We ran DFT-r2SCAN on Pd substituting for Li (site 3 of 4) in Li4CuCl5 (space group R3m) (1 in 16) and found that its total spin magnetic moment of the cell is 1 μ_B and its maximum site-projected spin moment is 0.555 μ_B.
We ran PBEsol+SOC on Ni replacing Mg in orthorhombic magnesium sesquicarbide (Mg2C3) (space group Pnnm) (12.5% Ni-doped) (remark: doubtful: the moment doesn't fit the electron count, so bands are partly filled on this k-mesh) and found that its total spin magnetic moment of the cell is 1.763 μ_B, its maximum site-projected spin moment is 0.998 μ_B and its largest magnitude of the atomic orbital moment μL is 0.147 μ_B.
When W replacing Zn (site 2 of 2) in alpha-zinc orthovanadate (1 out of 6) is calculated with DFT-r2SCAN, the total spin magnetic moment of the cell is 4 μ_B.
We ran DFT-HSE06 on neutral interstitial C in tetragonal Ti3IrCo2 (space group P4/mmm) (periodic cell with 24 atoms) (remark: doubtful) and found that its total spin magnetic moment of the cell is 9.308 μ_B.
When O substituting for N (3-fold site) in SrN6 (space group Fddd) (1 in 36) is calculated with DFT-r2SCAN, the total spin magnetic moment of the cell is 1 μ_B and the maximum site-projected spin moment is 0.203 μ_B.
When Ge substituting for Al (site 1 of 2) in InAl2P3 (space group R3) (1 in 16) is calculated with DFT-r2SCAN, the total spin magnetic moment of the cell is 1 μ_B and the maximum site-projected spin moment is 0.148 μ_B.
We ran DFT-PBEsol on K replacing Ca in fluorite calcium fluoride (6.25% K-doped) (remark: doubtful: the moment doesn't fit the electron count, so bands are partly filled on this k-mesh) and found that its total spin magnetic moment of the cell is 0.588 μ_B and its maximum site-projected spin moment is 0.034 μ_B.
We ran DFT-r2SCAN on Nb replacing vanadium in kagome-staircase nickel orthovanadate (1 out of 4) and found that its total spin magnetic moment of the cell is 12 μ_B and its maximum site-projected spin moment is 1.651 μ_B.
We ran MS1 on Se replacing Cl in orthorhombic LiH2OCl (space group Pmma) (1 out of 8) and found that its total spin magnetic moment of the cell is 1 μ_B and its maximum site-projected spin moment is 0.519 μ_B.
When a neutral vacant Sc site (site 3 of 6) in orthorhombic YSc6GaN8 (space group Pmm2) (periodic cell with 32 atoms) is calculated with r2SCAN+D3(BJ) (remark: doubtful: the moment doesn't fit the electron count, so bands are partly filled on this k-mesh), the total spin magnetic moment of the cell is 2.664 μ_B and the maximum site-projected spin moment is 0.418 μ_B.
When Ti replacing In in zinc-blende indium antimonide (1 out of 16) is calculated with DFT-r2SCAN, the total spin magnetic moment of the cell is 1 μ_B and the maximum site-projected spin moment is 0.957 μ_B.
We ran DFT-PBEsol on P replacing S in triclinic K2WO3S (space group P-1) (1 out of 4) and found that its total spin magnetic moment of the cell is 1 μ_B and its maximum site-projected spin moment is 0.367 μ_B.
When Zr replacing Ga (site 1 of 3) in rhombohedral Ga7Te10 (space group R32) (1 out of 14) is calculated with B3LYP, the total spin magnetic moment of the cell is 1 μ_B and the maximum site-projected spin moment is 0.624 μ_B.
We ran AM05 on Ge replacing Bi (site 1 of 2) in orthorhombic Sr2Bi2O5 (space group Pnma) (1 out of 8) and found that its total spin magnetic moment of the cell is 1 μ_B and its maximum site-projected spin moment is 0.250 μ_B.
We ran DFT-HSE06 on neutral interstitial He in rhombohedral Ag6NiF8 (space group R-3) (periodic cell with 30 atoms) and found that its total spin magnetic moment of the cell is 4 μ_B and its maximum site-projected spin moment is 1.777 μ_B.
We ran DSH on a neutral vacant Hg site in monoclinic Cd2HgZnTe4 (space group Pm) (periodic cell with 32 atoms) (remark: doubtful) and found that its total spin magnetic moment of the cell is 2 μ_B.
We ran DFT-PBEsol on Mn replacing Mo in cubic ZrMoZn4 (space group F-43m) (1 out of 4) (remark: doubtful) and found that its total spin magnetic moment of the cell is 2.345 μ_B.
We ran DFT-r2SCAN on In replacing Ni in cubic Rb2CdNiF6 (space group Fm-3m) (1 out of 4) (remark: not the ground state; doubtful: the moment doesn't fit the electron count, so bands are partly filled on this k-mesh) and found that its total spin magnetic moment of the cell is 5.519 μ_B and its maximum site-projected spin moment is 1.676 μ_B.
When Ru substituting for Cd in CdAs2 (space group I4122) (1 in 8) is calculated with DFT (LDA), the total spin magnetic moment of the cell is 1.926 μ_B and the maximum site-projected spin moment is 1.181 μ_B.
When neutral interstitial Li in cubic NaSrAs (space group F-43m) (periodic cell with 24 atoms) is calculated with BEEF-vdW (remark: doubtful), the total spin magnetic moment of the cell is 0.334 μ_B and the maximum site-projected spin moment is 0.012 μ_B.
When Rh replacing Zn in zinc-blende ZnS (12.5% Rh-doped) is calculated with DFT (LDA) (remark: doubtful), the total spin magnetic moment of the cell is 0.444 μ_B and the maximum site-projected spin moment is 0.237 μ_B.
When N substituting for O (site 1 of 2) in SrZnO2 (space group Pna21) (1 in 16) is calculated with DFT-PBEsol (remark: doubtful: it relaxed to a cell whose proportions differ from the given one's by over 8%), the total spin magnetic moment of the cell is 1 μ_B and the maximum site-projected spin moment is 0.602 μ_B.
We ran DFT-PBEsol on Pt replacing In in monoclinic indium germanate (1 out of 6) and found that its total spin magnetic moment of the cell is 1 μ_B and its maximum site-projected spin moment is 0.506 μ_B.
We ran rSCAN on Ga substituting for Si in Mg2SiO4 (space group P-3m1) (1 in 6) and found that its total spin magnetic moment of the cell is 1 μ_B and its maximum site-projected spin moment is 0.188 μ_B.